1. Li2NiAlO4 (P2/m, #10): r2SCAN+U electron effective mass for density of states calculations 6.3 m_0, conduction-band effective DOS at room temperature 4e+20 cm^-3, spacing of the two lowest conduction bands in the spin channel of the CBM 0.03 eV, effective mass (holes) 8.3 m_0, m*_DOS,h 9.7 m_0, effective DOS Nv (T = 300 K) 7.6e+20 cm^-3
2. BiIrS (Pca21, #29): r2SCAN magnitude of CQ(Ir) 142 MHz, highest ν_NQR(Ir) 75.3 MHz
3. Pb(OH)I (Pnma), H vacancy: r2SCAN with HSE06 band edges (remark: further charges may be stable) ε(1-/1+) − Ev 0.57 eV, Ec − ε(1-/1+) 3.11 eV
4. TaCrRh6 (P4/mmm, #123): r2SCAN + SOC MCA constant -0.50 MJ/m³, magnetocrystalline anisotropy (MCA) -0.35 meV per magnetic atom